DFT-PBEsol gives CsRbCd2P2 (space group P4mm) (+0.8% biaxial strain in the (001) plane) a strain-induced change in total energy of 0.676 meV/atom and an average in-plane normal stress (+ tensile, − compressive) of 0.489 GPa.
DFT-r2SCAN gives rock-salt OSr (space group #225) (-0.8% uniaxial strain along [111]) a strain-induced change in total energy of 0.474 meV/atom and a uniaxial stress (tension positive) of -1.096 GPa.
PET-OMat-S (machine-learned potential) predicts that TiSi3C4 (space group P3m1) (+0.8% uniaxial strain along [1-100]) has a strain-induced change in total energy of 0.829 meV/atom and a uniaxial stress (tension positive) of 2.913 GPa.
DFT (LDA) gives rock-salt PbSe (space group Fm-3m) (-1.2% uniaxial strain along [111]) a strain-induced change in total energy of 0.639 meV/atom and a uniaxial stress (tension positive) of -0.583 GPa.
vdW-DF-C09 gives GaInO4Zn (space group #160) (-2% biaxial strain in the (0001) plane) a strain-induced change in total energy of 8.071 meV/atom and an average in-plane normal stress (+ tensile, − compressive) of -5.728 GPa.
DFT-r2SCAN predicts that Ag2Al2Mg (space group #12) (+3.6% biaxial strain in the (001) plane, other dimensions held) (remark: doubtful) has a strain-induced change in total energy of 28.48 meV/atom.
TM predicts that rutile SnO2 (space group P42/mnm) (+2% biaxial strain in the (100) plane) has a strain-induced change in total energy of 7.266 meV/atom and an average in-plane normal stress (+ tensile, − compressive) of 5.062 GPa.
DFT-r2SCAN gives Ca6O2Se3 (space group #12) (-0.5% biaxial strain in the (001) plane) a strain-induced change in total energy of 0.443 meV/atom and an average in-plane normal stress (+ tensile, − compressive) of -0.623 GPa.
r²SCAN+rVV10 predicts that SrBi2O4 (space group C2/m) (+2% uniaxial strain along [001], other dimensions held) has a strain-induced change in total energy of 0.783 meV/atom and a uniaxial stress (tension positive) of 0.679 GPa.
DFT (LDA) predicts that Ni3Si3Ti2Zr (space group #156) (+1.5% biaxial strain in the (0001) plane) has a strain-induced change in total energy of 6.595 meV/atom and an average in-plane normal stress (+ tensile, − compressive) of 4.859 GPa.
MACE-MPA-0 (machine-learned potential) predicts that zinc-blende AlN (-1.5% uniaxial strain along [111], other dimensions held) has a strain-induced change in total energy of 3.297 meV/atom and a uniaxial stress (tension positive) of -6.668 GPa.
DFT-r2SCAN gives CdMg2Te4Zn (space group #6) (+2.4% biaxial strain in the (001) plane) a strain-induced change in total energy of 7.615 meV/atom and an average in-plane normal stress (+ tensile, − compressive) of 1.531 GPa.
LAK predicts that Ge (space group P43212) (+3% biaxial strain in the (001) plane, other dimensions held) has a strain-induced change in total energy of 18.83 meV/atom and an average in-plane normal stress (+ tensile, − compressive) of 4.153 GPa.
DFT-PBEsol predicts that AgBiOSe (space group P4/nmm) (+3% biaxial strain in the (110) plane) has a strain-induced change in total energy of 14.49 meV/atom and an average in-plane normal stress (+ tensile, − compressive) of 3.962 GPa.
MACE-MPA-0 (machine-learned potential) gives Al2CO (space group #115) (+4.5% biaxial strain in the (001) plane) a strain-induced change in total energy of 37.85 meV/atom and an average in-plane normal stress (+ tensile, − compressive) of 10.84 GPa.
rev-vdW-DF2 gives ε-InSe (-1% uniaxial strain along [0001]) a strain-induced change in total energy of 0.293 meV/atom and a uniaxial stress (tension positive) of -0.284 GPa.